rev-vdW-DF2 on r2SCAN+rVV10 geometries gives the reaction Si-O + NH3 → Si-NH2 + H-O of one molecule with one Si-O bond in porous low-k organosilicate glass (SiCOH) with two methyl groups per three Si atoms (simulated as Si27C18O45H54) (at one 1.63 Å bond picked as typical, with the attacked Si bonded to 4 O, and the leaving O to 2 Si at an angle of 137° to the bond) (remark: not checked against measurements; the glass is a bond-switching model) an energy of the pre-reaction complex relative to the gas-phase molecule and the bare glass of 0.34 eV.

rev-vdW-DF2 on r2SCAN+rVV10 geometries gives the reaction Si-C + NH3 → Si-NH2 + H-C of one molecule with one Si-C bond in hydrogenated amorphous silicon carbonitride (SiCN:H) with 39% H (modelled as Si36N22C28H54) (at one 1.9 Å bond picked as typical, with the attacked Si bonded to 1 N and 3 C, and the leaving C to 1 H and 3 Si at angles of 104°, 110° and 121° to the bond) (remark: not checked against measurements; the glass is a bond-switching model) an energy of the pre-reaction complex relative to the gas-phase molecule and the bare glass of 0.15 eV.